DFT results

1. clean RuAl(110) surface, ordered monolayer of the phosphonic acid C7H9O3P (R-PO(OH)2 → RPO3H* + ½ H2, R = benzyl), 2-molecule cell, 3.19 molecules/nm²: r2SCAN+rVV10 on rev-vdW-DF2 geometries (remark: this kind of calculation missed its lab check; r2SCAN+rVV10's magnetism here may be an artefact; such changes were mostly too negative) change in work function on coating -1.52 eV
2. Mo3Si (Pm-3n), Os migration by the vacancy mechanism, on Mo's site, paired with a vacancy of Mo: optB86b-vdW on r2SCAN geometries (remark: not checked against measurements; an upper bound; activation energies built on it missed their lab check) migration barrier (in all three dimensions) 2.86 eV, top of the highest hop in which the guest moves (above the lowest guest-vacancy pair) 2.42 eV
3. decomposition of AlCl3* to AlCl2* + Cl* on the Al/Ir termination of IrAl(110) in the presence of preadsorbed aluminum (3.9 atoms/nm²), A = 1.02 nm²: harmonic transition-state theory on RPBE//rev-vdW-DF2 (remark: it may split as it lands; may be too fast, as any rise to the separated fragments isn't counted) log10 of the forward rate constant in s⁻¹ (200 °C) 5.7, log10 of the forward rate constant in s⁻¹ (300 °C) 6.9, log10 of the forward rate constant in s⁻¹ (400 °C) 7.8
4. Ca/Mo co-doped orthorhombic Pbcn HfO2 with 3.12% Ca and 3.12% Mo on the cation sites, stress-free, Hf30CaMoO64 SQS supercell, one configuration: HSE06 on r2SCAN+rVV10 geometries (remark: not checked against measurements) calculated band gap (counting any defect levels) 3.61 eV
5. baddeleyite-type HfO2, S_O–Nb_Hf, charge -1, spin 1, on the O site with 3 Hf at a mean 2.08 Å, about C1 symmetry, nucleus: Hf with 6 O at 2.04 to 2.34 Å and 1 S at 2.37 Å, 4.41 Å from the atom with the most spin: HSE net spin on the atom (in its Voronoi cell) 0.019 electrons, net s spin on the atom (in its PAW sphere) 0.001 electrons, net p spin on the atom (in its PAW sphere) 0.001 electrons, net d spin on the atom (in its PAW sphere) 0.016 electrons
6. amorphous ternary oxide containing indium and gallium in a mole ratio of 2 to 1, O atom (bonded to 3 In and 1 Ga; 2.79 Å from the defect) at an O vacancy with one H 4.1 Å away (charge -1; as H on metal; the missing O was bonded to 1 In and 2 Ga; the metals nearest to the vacant site are In at 1.6 Å, In at 1.6 Å, In at 2.9 Å, In at 3.2 Å and Ga at 3.5 Å): r²SCAN (remark: not checked against measurements; a learned potential made the glass; metals trap two of the electrons, and in HSE06 such forms are almost never as stable as charge +1; without the cell's charged background, about 0.2 eV higher per unit of positive charge; with the core hole its sign may differ) initial-state O 1s binding-energy shift (relative to its element's mean in the defect-free film) 0.02 eV, initial-state O 1s binding-energy shift (relative to the same atom without the defect) -0.57 eV
7. GaN (gallium nitride), V_Ga–In_Ga, net spin moment: 3 μB for charge 0, 2 μB for charge -1: HISS (remark: the spin is unsure; this method missed its lab check) transition level above valence band (0/-1) 1.79 eV, transition level below conduction band (0/-1) 2.26 eV
8. interstitial-type O defect near the boundary of non-crystalline Al2O3 on non-crystalline InGaZnO4, defect 3.0 Å deep in amorphous InGaZnO4 from interface 2, attached to 1 In, 1 O and 1 Zn when its charge is 0, to 1 Al, 2 In and 1 Zn when it is -2: r²SCAN (remark: one site in one model; shallow levels aren't counted; includes a wider rearrangement of the stack; its depth differs with its charge) stable charge with the Fermi level at the VBM of amorphous InGaZnO4 0.00 e, stable charge with the Fermi level at the CBM of amorphous InGaZnO4 -2 e
9. amorphous In-Ga-Zn-O (In:Ga:Zn = 5:1:6), Zn atom (neighbours O at 1.86, 1.92, 1.98 and 2.29 Å; nearest metal Zn at 2.70 Å; 2.68 Å from the defect) at an O vacancy (charge +2; the missing O was bonded to 1 In and 2 Zn; nearest metals In at 2.2 Å, Zn at 2.7 Å, Zn at 2.8 Å, Zn at 2.8 Å and Zn at 3.0 Å): r²SCAN (remark: not checked against measurements; a learned potential made the glass; includes a lasting rearrangement of the glass; without the cell's charged background, about 0.2 eV higher per unit of positive charge; with the core hole its sign may differ) initial-state Zn 1s binding-energy shift (relative to its element's mean in the defect-free film) 0.54 eV, initial-state Zn 1s binding-energy shift (relative to the same atom without the defect) 0.76 eV
10. Fe_Pd in a penta-PdSe2 single layer without substrate: r2SCAN+rVV10+SOC (remark: such values missed their lab check) transition level above valence band (+1/0) -0.14 eV, transition level below conduction band (+1/0) 1.74 eV, transition level relative to the vacuum level (+1/0) -5.74 eV, transition level above valence band (0/-1) 1.78 eV, transition level below conduction band (0/-1) -0.18 eV, transition level relative to the vacuum level (0/-1) -3.82 eV
11. amorphous ternary oxide containing gallium and zinc in a mole ratio of 1 to 2, Ga atom (bonded to 4 O; 2.69 Å from the defect) at interstitial H (charge -1; as H on metal; nearest metals Zn at 1.7 Å, Ga at 1.8 Å, Ga at 2.7 Å, Zn at 2.8 Å and Zn at 3.0 Å): r²SCAN (remark: not checked against measurements; a learned potential made the glass; usually not the lowest form at this charge; includes a lasting rearrangement of the glass; without the cell's charged background, about 0.2 eV higher per unit of positive charge; with the core hole its sign may differ) initial-state Ga 1s binding-energy shift (relative to its element's mean in the defect-free film) 0.15 eV, initial-state Ga 1s binding-energy shift (relative to the same atom without the defect) -0.13 eV
12. In2S3/In2S3 bilayer with α-In2Se3-type layers, octahedral sides outward and stacking sequence AcBbA BcCaB, compressive normal stress of 1 GPa across the layers, letters run bottom to top, capital letters denote anions: HSE06 on r2SCAN+rVV10 geometries (remark: not checked against measurements; a layer's own planes slip at some shifts, so it may keep its form only by symmetry) calculated band gap 1.84 eV
13. gas-phase electron-impact dissociative ionization Cr(CO)4(NH3) + e⁻ → NH3⁺ + Cr(CO)4 + 2e⁻: r2SCAN-D4//ωB97X-D3(BJ) (remark: not checked against measurements) thermochemical threshold energy at 0 K 11.36 eV
14. α-cristobalite SiO2(101) with 4.9 single silanols per nm², band of the symmetric C-H stretch of CH3 bonded to N (6 modes per cell) at the reacting site after the step O-H* + Mo(NMe2)4 → O-Mo(NMe2)3* + HNMe2, 1.6 nm² cell: r2SCAN+rVV10 (remark: such values missed their lab check in r2SCAN+rVV10; the product may have lower forms) harmonic wavenumber (intensity-weighted mean) 2958 cm-1, anharmonic wavenumber (Morse estimate) 2822 cm-1, harmonic wavenumber with D in place of H 2124 cm-1
15. VSi2 (vanadium silicide) (P6222, no. 180), isolated [0001] wire in vacuum, 0.95 nm in diameter,, 36 atoms/cell, cell formula V12Si24: PBEsol on rescaled r2SCAN geometries density of states at the Fermi level 0.697 states/(eV atom)
16. cubic diamond (C), S_C–Be_C, charge -1, spin 1/2, about Cs symmetry, nucleus: C with 4 C at 1.54 to 1.56 Å, 2.96 Å from the atom with the most spin: DD-PBE0 on HSE06 geometries isotropic ¹³C hyperfine coupling a 27.8 MHz, axial ¹³C hyperfine coupling b (A∥ = a + 2b) 1.06 MHz, net spin on the atom (in its Voronoi cell) 0.011 electrons